## interfacial Si dangling bond (O₂Si back-bonds) at the Si(001)/SiO2 interface, structural model 2, 0.9 Å into the amorphous SiO2 from interface 1, total charge 0, reaction: Si-F → bare Si + F in a nearby bond
RPBE results
remark: one path at one site in one model; a route with other bond changes is lower; more than one step, with one saddle converged; not checked against measurements
forward activation energy: 3.16 eV

## oxygen vacancy (V_O) close to the interface of ZnO(11-20) with amorphous Al2O3, 3.8 Å into the ZnO from interface 1, total charge 0, reaction: the O vacancy + H2 → 2 H on its cations
r2SCAN meta-GGA results
remark: one path at one site in one model; not checked against measurements
forward activation energy: 0.24 eV
activation energy for the reverse reaction, E_a,r: 1.56 eV
energy of reaction (final minus initial state): -1.31 eV

## O vacancy near the interface of SiO2 on Si-strained Si0.5Ge0.5(001), 2.0 Å into the amorphous SiO2 from interface 1, total charge 0, reaction: Si-Si + H2 → Si-H + H-Si
HISS results
remark: one path at one site in one model; may include a change elsewhere in the stack; not checked against measurements
forward activation energy: 1.92 eV
activation energy for the reverse reaction, E_a,r: 2.77 eV
energy of reaction (final minus initial state): -0.85 eV

## near-interface regular oxygen atom, a-HfO2 on a-In2O3, 0.0 Å into the amorphous HfO2 from interface 1, total charge +1, reaction: O-H → H on another O, sought towards the channel's middle
HISS results
remark: one path at one site in one model; the top is that of the reactants' approach, before the bond breaks; not checked against measurements
forward activation energy: 0.13 eV
activation energy for the reverse reaction, E_a,r: 0.88 eV

## Si dangling bond with one Ge and two O back-bonds close to the interface between a SiO2 overlayer and Ge(001), 1.1 Å into the amorphous SiO2 from interface 2, total charge 0, reaction: Si• + HCl → Si-Cl + H
HSE06 hybrid DFT results
remark: one path at one site in one model; not checked against measurements
forward activation energy: 0.27 eV

## an O vacancy near the interface of amorphous HfO2 on amorphous SiO2, 2.9 Å into the amorphous HfO2 from interface 2, total charge +1, reaction: H in the O vacancy → the vacancy + H on a nearby anion
r2SCAN meta-GGA results
remark: one path at one site in one model; not checked against measurements
forward activation energy: 3.30 eV

## a Ge dangling bond (backed by two Ge and one Si) near the interface of SiO2 on relaxed Si0.25Ge0.75(001), 0.5 Å into the Si0.25Ge0.75 from interface 2, total charge 0, reaction: Ge• + HCl → Ge-Cl + H
r²SCAN+rVV10 results
remark: one path at one site in one model; a route with other bond changes is lower; not checked against measurements
forward activation energy: 1.21 eV
activation energy for the reverse reaction, E_a,r: 0.07 eV

## near-interface N dangling bond with three Ga back bonds for SiO2 on polar-oriented Al0.25Ga0.75N, 0.9 Å into the Al0.25Ga0.75N from interface 2, the N face, (000-1), of Al0.25Ga0.75N against SiO2, total charge 0, reaction: N-H + H′2 → N-H′ + HH′
r2SCAN meta-GGA results
remark: one path at one site in one model; not checked against measurements
forward activation energy: 2.49 eV
activation energy for the reverse reaction, E_a,r: 2.49 eV
energy of reaction (final minus initial state): 0.00 eV

## dangling bond on an N atom bonded to three Ga, near the HfO2–GaN(0001) interface, 1.2 Å into the GaN from interface 2, the N face, (000-1), of GaN against HfO2, total charge 0, reaction: N• + H2 → N-H + H
r²SCAN+rVV10 results
remark: one path at one site in one model; the released atom ends up bonded, not free; not checked against measurements
forward activation energy: 0.24 eV

## O vacancy near the interface of SiO2 on Si-strained Si0.75Ge0.25(001), 2.0 Å into the amorphous SiO2 from interface 1, total charge 0, reaction: Si-Si + HCl → Si-Cl + H-Si
r²SCAN+rVV10 results
remark: one path at one site in one model; may include a change elsewhere in the stack; not checked against measurements
forward activation energy: 0.93 eV
activation energy for the reverse reaction, E_a,r: 2.22 eV
energy of reaction (final minus initial state): -1.28 eV

## an O vacancy near the interface of amorphous SiO2 on monolayer MoS2, 4.5 Å into the amorphous SiO2 from interface 1, total charge 0, reaction: Si-Si + H2O → Si-OH + H-Si
HISS results
remark: one path at one site in one model; may include a change elsewhere in the stack; the reactants have a lower arrangement; not checked against measurements
forward activation energy: 2.39 eV

## Ga dangling bond with two As and one O back-bond near the Al2O3/Ga-terminated GaAs(001) interface, 0.8 Å into the GaAs from interface 1, the upper cation-terminated (001) face of GaAs against Al2O3, total charge 0, reaction: among the atoms of Ga• + HF, a step that breaks As-Ga, Al-O and F-H and forms Al-F
r²SCAN+rVV10 results
remark: one path at one site in one model; a more direct path may be much lower; the start is hardly a minimum; not checked against measurements
forward activation energy: 0.00 eV

## a regular Si-N bond near the interface of Si2N2O on Si(001), 2.2 Å into the amorphous Si2N2O from interface 1, total charge 0, reaction: Si-N + H2 → Si-H + H-N
RPBE results
remark: one path at one site in one model; the top is that of the reactants' approach, before the bond breaks; not checked against measurements
forward activation energy: 0.90 eV
activation energy for the reverse reaction, E_a,r: 1.49 eV